First-principles data

Task: estimate the GGA-PBE result for β-O5PV2 in I4_1/amd.
Answer: incompressibility 163 GPa

Task: estimate the r2SCAN+rVV10 result for Cs2AgBiCl6 in P-3m1.
Answer: net magnetic moment μ 0.0 μB per atom

Q: What does DD-r2SCANH with spin-orbit coupling give for BiSeI (bismuth selenide iodide) in Pnma?
A: The Eg^dir − Eg (DD-r2SCANH) is 0.05 eV.

Q: What does GGA-PBE give for Os2TaZn in Fm-3m?
A: The net magnetic moment μ is 0.0 μB per atom.

Task: estimate the PBE with spin-orbit coupling, by independent particles and with the shift to HSE06's gap, where absorption reaches 1 per μm result for CuKS4Y2 in Cmcm (gap: HSE06, wavelength: 589, thickness: 500) (remark: by direct transitions alone, 0.33 eV above the indirect gap).
Answer: absorption onset (α = 1 μm⁻¹) with SOC 2.26 eV

Task: estimate the GGA-PBE result for LiBaVS4 in P4/nbm.
Answer: calculated density 2.77 g/cc and crystal binding energy relative to isolated atoms 4.37 eV per atom

Task: estimate the r²SCAN result for C4IrSc3 in Immm.
Answer: heat of formation -0.6 eV per atom

Task: estimate the HSE06, on r2SCAN+rVV10's cells result for CsKRbTe3 in Amm2.
Answer: pressure coefficient of the HSE06 band gap -145.6 meV per GPa